Ba7Bi3O2 in I4/mmm, #139, neutral interstitial B (B_i), pure-element reservoirs, 24-atom supercell / PBEsol / defect formation energy: 2.17 eV
ScBi2SbSe6, nanosheet / HISS (remark: doubtful) / electron affinity: 4.79 eV
InGaAlP3 in P2_1, #4, neutral vacancy on the Ga sublattice (V_Ga), pure-element reservoirs, 24-atom supercell / PBEsol / defect formation energy: 4.24 eV
(100)-oriented BeZnGe2As4 surface in I-42m, #121, 13.8 Å thin film / WC (remark: doubtful: it includes the strain energy of another functional's geometry) / surface energy: 1.02 J/m²